| compound | symmetry | system | method | remark | result |
|---|---|---|---|---|---|
| sublimation 1/3 Al3(C6H18PSi2)3H6(s) → AlC6H20PSi2(g) (C6H18PSi2 has SMILES C[Si](C)(C)[P-][Si](C)(C)C) | - | molecular crystal, space group P63 | rev-vdW-DF2 | this method missed its lab check on differences between like compounds; probably too high, as the crystal has no thermal expansion or disorder | sublimation entropy ΔS<sub>sub</sub> at 298 K and 1 bar 234 J/(mol K) |
| RhAl | Pm-3m | dissolved La, rich limits set by the pure elements or spontaneous vacancies, ignoring other compounds | PBEsol on r2SCAN geometries | the same calculation in r2SCAN missed its lab check; this route is in doubt | equilibrium activation energy for diffusion by the Al vacancy mechanism, relative to its most stable site (Rh-rich limit) 1.70 eV; Q (V_Al mechanism, equilibrium, Al-rich, from the most stable site) 3.63 eV |
| HF-modified (4.1 nm⁻²) reconstructed a-SiO<sub>2</sub> surface with OH | - | recoil ejection of SiF2(OH) from the surface, T = 0 K, supercell area 1.45 nm², one trajectory following a 15.33 eV outward normal recoil of the whole SiF<sub>2</sub>(OH) species, with its Si atom 2.76 Å deeper than the topmost atom and 1 Si–O bond to the surface | r2SCAN molecular dynamics | a learned potential made the glass | vertical displacement of SiF<sub>2</sub>(OH) at 8.8 fs 0.510 Å; vertical displacement of SiF<sub>2</sub>(OH) at 19.3 fs 1.06 Å; vertical displacement of SiF<sub>2</sub>(OH) at 29.8 fs 1.53 Å; vertical displacement of SiF<sub>2</sub>(OH) at 43.3 fs 2.03 Å; vertical displacement of SiF<sub>2</sub>(OH) at 59.8 fs 2.51 Å; vertical displacement of SiF<sub>2</sub>(OH) at 85.3 fs 3.01 Å |
| ferroelectric NbLiO<sub>3</sub> | - | K substituting for Nb (K<sub>Nb</sub>), chemical potentials referenced to the elemental phases | HSE06 | a hybrid suits this metal reservoir poorly; not checked against measurements | formation energy in the -4 charge state with the Fermi level at the valence band maximum 20.38 eV |
| 4H-SiC | - | pair made of a Si-on-C antisite defect and Al substituting for Si (Si<sub>C</sub>–Al<sub>Si</sub>), lowest-energy configuration for each charge state | HSE06 | not checked against measurements | lowest principal elastic dipole moment at charge 0 (positive sign: defect expands the lattice) 14.0 eV; median of the three elastic dipole tensor eigenvalues for the defect with charge 0 (positive when the crystal tends to expand) 30.0 eV; largest eigenvalue of the defect force-dipole tensor at charge 0 (positive when the defect expands the lattice) 30.0 eV |
| the reaction SiH4* → SiH3* + H* on Si-terminated NbSi2(10-12) precovered with 13.7 Si per nm² | - | 1.53 nm² cell | harmonic transition-state theory on optB88-vdW//rev-vdW-DF2 | the same calculation in rev-vdW-DF2 missed its lab check on clean surfaces' barriers; the layer has a lower arrangement that the search missed | decadic logarithm of the forward rate coefficient in s⁻¹ at 200 °C 3.6; decadic logarithm of the forward rate coefficient in s⁻¹ at 300 °C 4.9; decadic logarithm of the forward rate coefficient in s⁻¹ at 400 °C 5.8; base-10 logarithm of the per-site reverse rate constant in s⁻¹ at 300 °C and unit coverages -1.5; log10 of the reaction probability per gas-surface collision at 300 °C -5.9 |
| wurtzite GaN | P63mc | Al on Ga's site next to interstitial N, charge +2, C1 symmetry, local vibrational mode: the highest of 8, mainly a stretch of N-N | RPBE at r2SCAN's lattice | - | harmonic mode frequency ω (72-site supercell, Brillouin zone sampled at one point) 1763 cm-1 |
| m-HfO<sub>2</sub> | - | pair made of Sn substituting for Hf and Ba substituting for Hf (Sn<sub>Hf</sub>–Ba<sub>Hf</sub>), charge -1, spin 1/2, about C1 symmetry, nucleus: Sn with 6 O at 1.99 to 2.15 Å, part of the defect, 2.91 Å from the atom with the most spin | HSE06 | the isotropic part lacks core polarization | Fermi contact term of the ¹¹⁹Sn hyperfine interaction 109 MHz; A<sub>dip</sub>(¹¹⁹Sn) (A∥ = A<sub>iso</sub> + 2A_dip) 4.51 MHz |
| pristine Si(100) in the p(2×2) asymmetric-dimer structure | - | one impact of a neutral 25 eV Ar atom, polar angle 75° from the surface normal, flight line 1.56 Å from Si at the top and 1.55 Å from Si 0.7 Å down from the top, slab temperature 0 K, depth = distance below the highest host atom, negative if above | r2SCAN molecular dynamics | one trajectory, not a mean | ΔE<sub>pot</sub> at 1.2 fs 0.00 eV; ΔE<sub>pot</sub> at 7.1 fs 0.00 eV; ΔE<sub>pot</sub> at 13 fs -0.01 eV; ΔE<sub>pot</sub> at 18.9 fs -0.03 eV; ΔE<sub>pot</sub> at 24.8 fs -0.04 eV; ΔE<sub>pot</sub> at 30.7 fs 0.03 eV |
| gaseous Ru(EtCp)Et(CO)2 | - | name: dicarbonyl(ethyl)(ethylcyclopentadienyl)ruthenium | G0W0@ωB97X-D3(BJ)//ωB97X-D3(BJ) | not checked against measurements | BE of occupied level 1 (levels counted from the highest, degeneracies grouped) 8.0 eV; BE of occupied level 2 (levels counted from the highest, degeneracies grouped) 8.2 eV; BE of occupied level 3 (levels counted from the highest, degeneracies grouped) 8.8 eV; BE of occupied level 4 (levels counted from the highest, degeneracies grouped) 9.4 eV; BE of occupied level 5 (levels counted from the highest, degeneracies grouped) 9.7 eV; BE of occupied level 6 (levels counted from the highest, degeneracies grouped) 10.4 eV |
| amorphous oxide of Ga and Zn in the atomic ratio 2:1 | - | Ga atom (bonded to 4 O and 1 H; to 4 O without the defect; 1.75 Å from the defect) at an O vacancy holding one H (charge -1; as H on metal; the missing O was bonded to 2 Ga and 2 Zn; nearest metals Ga at 1.8 Å, Zn at 2.1 Å, Zn at 2.1 Å, Ga at 2.4 Å and Ga at 3.3 Å) | r2SCAN | not checked against measurements; a learned potential made the glass; metals trap two of the electrons; includes a lasting rearrangement of the glass; without the cell's charged background, about 0.2 eV higher per unit of positive charge; with the core hole its sign may differ | initial-state Ga 1s core-level binding energy shift relative to the Ga average in the defect-free film -0.19 eV; ΔE<sub>B</sub>(Ga 1s, initial state) with respect to the same site in the defect-free cell -0.01 eV |
| extra yttrium atom in amorphous hydrogenated silicon carbide (a-SiC:H) with H content of 42% | - | q = +1 e, averaged over the simulation cells | r2SCAN+rVV10 on r2SCAN geometries | not checked against measurements; the glass is a bond-switching model; a lower path may be missing | migration barrier over 10 Å from the lowest-energy site 3.02 eV |
| 4-layer GaSe slab in the AbbA/BccB/CbbC/BaaB stacking order | - | atomic planes listed from the bottom, A/B/C for anions and a/b/c for cations | optB86b-vdW | not checked against measurements | E<sub>VBM</sub> − E<sub>vac</sub> (top side) -5.425 eV; energy of the conduction band bottom with the top-side vacuum level set to zero -4.308 eV |
| amorphous In-Ga-Zn oxide (In:Ga:Zn = 2:1:3) | - | O atom (bonded to 2 In and 1 Ga at 1.83 to 2.09 Å), defect-free, quenched sample 7 | r2SCAN | such values missed their lab check; a learned potential made the glass | ¹⁷O quadrupole coupling C_Q (eQV_zz/h) 3.95 MHz; η (EFG) 0.46 |
| Al<sub>4</sub>Sb<sub>3</sub>As | P-43m, no. 215 | vanadium substituting for Al, alloy with ordered site occupancies | DD-RSH-CAM | this method missed its lab check on levels | full width at half maximum of the emission band at 300 K for electron capture at charge 0 0.24 eV |
| initially bare Al(111), then modified (added O: 3.6 per nm²) | - | recoil ejection of O from the surface, kick along the outward normal to the O atom, which has 3 O-Al bonds to the surface and is outermost, 0.83 nm² cell at 0 K | r2SCAN molecular dynamics | this method missed its lab check on differences between elements' cohesive energies | recoil energy threshold 9.06 eV; threshold recoil energy normalized to the frozen-atom removal energy 1.14 |
| the second transition state in the aqueous cleavage of the Si-O bond of Si(CH2OH)(OH)2-OSiH3 (a cluster model of a low-k film or a silane's monolayer) by HF2⁻ | - | 3 further explicit waters, etchant at 1 mol/L, associative path; at this point: Si-O breaks and H transfer | B3LYP-D4/C-PCM | - | length of the Si–O bond to the leaving group 2.067 Å; abs(ν<sub>imag</sub>) 163 cm-1 |
| bare (100) face of TiN | - | surface N atom (bonded to 5 Ti, and to Si of the adsorbate; 0.1 Å above the adsorbate-free surface's top heavy atom) beside intact adsorbed SiF2, coverage 0.86 × 10¹⁴ cm⁻² | r2SCAN ΔSCF on r2SCAN+rVV10 geometries | its lab check passed, but had no case like this | N 1s core-level binding energy relative to E<sub>F</sub> (calibrated against one experimental peak) 397.29 eV; ΔBE(N 1s) vs. the substrate peak 0.07 eV; initial-state contribution to the N 1s core-level shift relative to the substrate peak -0.15 eV; core-hole screening contribution to the N 1s BE shift relative to the substrate signal 0.22 eV |
| the reaction Mo((CH3)3CN)2(N(CH3)2)2(g) + 5 SiHCl3(g) → MoSi2(s) + 3 SiCl4(g) + 2 CH3C(CH2)CH3(g) + 4 HCN(g) + 6 H2(g) + 3 HCl(g) | - | - | ωB97M-V with measured sublimation enthalpies and rev-vdW-DF2's formation energy of the solid | this method missed its lab check | ΔH<sub>r</sub> at 298 K 6.65 eV |
| amorphous oxide of In and Zn in the atomic ratio 2:1 | - | O atom (bonded to 3 In; 2.77 Å from the defect) at an O vacancy (charge +2; the missing O was bonded to 2 In and 1 Zn; nearest metals In at 2.4 Å, Zn at 2.6 Å, In at 2.8 Å, In at 3.0 Å and In at 3.1 Å) | r2SCAN | not checked against measurements; a learned potential made the glass; without the cell's charged background, about 0.2 eV higher per unit of positive charge; with the core hole its sign may differ | initial-state O 1s core-level binding energy shift relative to the O average in the defect-free film 0.09 eV; ΔE<sub>B</sub>(O 1s, initial state) with respect to the same site in the defect-free cell 0.41 eV |
| near-interfacial In_i defect in an a-Al<sub>2</sub>O<sub>3</sub>/a-InGaZn<sub>4</sub>O<sub>7</sub> stack | - | d = 0.7 Å from interface 2 into a-InGaZn<sub>4</sub>O<sub>7</sub>, bonding: 5 O (q = +3), 5 O (q = +1) | HISS | one site in one model; includes a wider rearrangement of the stack; the defect moves or rebonds away from this site; not converged with the cell's size; the same calculation in HSE06 missed its lab check | effective Hubbard correlation energy U of the defect at charge +2 -0.53 eV |
| a free-standing (001) film of 6 cation layers cut from polar orthorhombic (Pca21) ZrO2 | - | polar axis c, with 1 H2O taken up on each face per 27 Å² cell, faces named by its polarization as cut | r2SCAN+rVV10 | not checked against measurements; the film left that phase as it relaxed, and what it became depends on the search; sensitive to the arrangement of H | vacuum-level shift on going from the negatively to the positively polarised face -0.42 eV |
| alpha-BeO | - | Ir substituting for Be (Ir<sub>Be</sub>) | DD-RSH-CAM | - | nearest-neighbor Ir-O distance (charge state -3) 1.98 Å; displacement of Ir from the lattice site in charge state -3 0.56 Å; nearest-neighbor Ir-O distance (charge state -5) 2.16 Å; displacement of Ir from the lattice site in charge state -5 0.05 Å |
| In diffusion along the coincidence interface of Cu(111) with Si-terminated 3C-SiC(111) | - | 13:9 surface unit cells, twist angle 13.9°, in-plane strain in SiC of -1.4% and -1.4% | r2SCAN | this method missed its lab check; an idealized interface | E<sub>segr</sub> vs the solute in its ground-state site in bulk Cu (<0 = bound) -0.06 eV |
| (44-81) twin interface in TaN (WC type) | - | - | r2SCAN | not checked against measurements; a lower structure may exist | work of separation per unit area 4.23 J/m2 |
| the aqueous conversion of [Zr(C2H5O2)(OH)(H2O)5]²⁺ (distorted capped octahedral, singlet, ligand bound by 1 alcohol O, protonated at alcohol O) to [Zr(C2H6O2)(OH)2(H2O)4]²⁺ (pentagonal bipyramidal, singlet, ligand bound by 1 alcohol OH, protonated at alcohol O and coordinated alcohol O) | - | balanced by liquid water; ligand, in any protonation state: ethylene glycol | r2SCAN-D4/SMD//B3LYP-D4 with no outer waters | not checked against measurements | standard Gibbs energy difference (products − reactants) at 25 °C 14.1 kJ/mol |
| amorphous multicomponent oxide with In, Ga and Zn cations in a mole ratio of 1:3:6 | - | O atom (bonded to 2 Ga and 1 Zn; 2.79 Å from the defect) at an O vacancy holding one H (charge -1; as H on metal; the missing O was bonded to 1 Ga and 3 Zn; nearest metals Zn at 1.9 Å, Zn at 2.0 Å, Ga at 2.1 Å, Zn at 2.7 Å and Ga at 2.8 Å) | LAK on r2SCAN geometries | such values missed their lab check; a learned potential made the glass; metals trap two of the electrons, and in HSE06 such forms are almost never as stable as charge +1 | ¹⁷O quadrupole coupling C_Q (eQV_zz/h) 4.51 MHz |
| Ti2AlN | P63/mmc | added In atom, having taken the site of one Al, which it pushed off | r2SCAN | - | atomic magnetic moment of indium 0 Bohr magnetons; relaxation volume 17.2 Å^3; minimum In-Ti distance 2.84 Å; minimum In-Al distance 3.00 Å |
| layered hexagonal (held flat) GaN with Li on 12.5% of the cation sites and P on 12.5% of the cation sites | - | stress-free, one quasi-random Ga36Li6P6N48 cell | LDA | not checked against measurements | energy difference from the wurtzite phase, E − E<sub>wurtzite</sub> 338.4 meV per formula unit |
| AlTa<sub>2</sub>C | P6<sub>3</sub>/mmc, no. 194 | Re diffusing interstitially | PBEsol on r2SCAN geometries | not checked against measurements | migration barrier within the (001) plane 1.13 eV; upper limit on the migration energy for diffusion in all three dimensions 8.70 eV; transition-state solution energy of Re, highest saddle, vs. elemental bulk Re 3.49 eV |
| amorphous Ga-Zn oxide (Ga:Zn = 1:1) | - | O atom (bonded to 2 Ga and 1 Zn; 3.41 Å from the defect) at an O vacancy (charge +2; the missing O was bonded to 4 Zn; nearest metals Zn at 1.8 Å, Zn at 2.1 Å, Zn at 2.4 Å, Zn at 2.5 Å and Ga at 3.0 Å) | r2SCAN | such values missed their lab check; a learned potential made the glass | ¹⁷O quadrupole coupling C_Q (eQV_zz/h) 5.27 MHz; η (EFG) 0.52 |
| δ-ZnCl<sub>2</sub>(100) surface | - | reaction Zn(Me2amd)* + Cl* + H(Me2amd)(g) → Zn(Me2amd)2* + HCl(g) (Me2amd = N,N'-dimethylacetamidinate) at a top Zn atom (originally bonded to 4 Cl), 1.82 nm² slab cell | RPBE//r2SCAN+rVV10 | not checked against measurements; a state may be metastable | ligand uptake energy (negative = exothermic) 1.61 eV |